nevskite (bismuth monoselenide), -0.8% biaxial strain in the (0001) plane | PBE+D3(BJ) | perpendicular strain ε⊥ along the (0001) normal 0.933 %
tetragonal Cu2Ir (space group I4/mmm) | PET-OMat-S (machine-learned potential) | C44 106.5 GPa
hexagonal PbScPI2 (space group P-6m2) | r2SCAN+rVV10 | formation enthalpy -0.73 eV atom⁻¹
rhombohedral BiFe2AsO6 (space group R3), spins alternating (10-11) planes | DFT-PBEsol | crystallographic density Dx 6.697 g cm⁻³ | average nearest-neighbor distance ⟨dNN⟩ 1.923 Å
rhombohedral ZnCdSSe (space group R3m), +1% biaxial strain in the (0001) plane | PET-OMat-S (machine-learned potential) | wavenumber of the lowest-lying optical phonon at the Brillouin zone centre (negative if imaginary) 48.29 cm-1
Hg2SSe (space group P3m1), +2.4% biaxial strain in the (0001) plane | DFT-PBE (remark: without LO-TO splitting) | highest-frequency Γ mode without LO–TO splitting 217 cm-1
4H-ZnS (space group P63mc), +1.5% shear strain between [11-20] and [1-100] | DFT-PBEsol | energy difference ΔE with respect to the unstrained lattice 0.453 meV/atom | tangential stress 0.506 GPa
monoclinic Sc2YN3 (space group C2/m) | PET-OMat-S+D3(BJ) (machine-learned potential) | G_VRH 142.5 GPa | E_Hill 340.5 GPa | ν (Hill average) 0.195 | longitudinal sound speed in the polycrystalline material 8.692 km/s | transverse wave speed cT in a polycrystalline solid 5.350 km/s | Debye temperature ΘD from the average sound velocity 761.8 K
tetragonal GeYInSe4 (space group I-4m2) | DFT-PBEsol | crystallographic density Dx 5.700 g cm⁻³ | average nearest-neighbor distance ⟨dNN⟩ 2.764 Å | unit-cell edge length a 5.596 Å | unit-cell parameter c 11.02 Å | average nearest-neighbor distance at the 6-coordinate Y site 2.813 Å
MgSiN2 (space group R3m) | PET-OMAD-S+D3(BJ) (machine-learned potential) | volume per atom 10.6 A^3/atom
tetragonal ZnCa3O4 (space group P4/mmm) | SevenNet-l3i5 (machine-learned potential) | G_VRH 67.70 GPa | E_Hill 168.3 GPa | C11 195.1 GPa | C12 60.71 GPa | C13 66.09 GPa | C33 207.8 GPa
tetragonal sodium bismuth sulfide (NaBiS2) (space group P4/mmm) | DFT-PBE | formation enthalpy -0.66 eV atom⁻¹